DFT results

La4Cu3S4O4 [Fmm2], neutral Cu vacancy (site 2 of 2), 30-atom cell, from the pure elements
functional: r2SCAN+rVV10
defect formation enthalpy ΔHf: 1.13 eV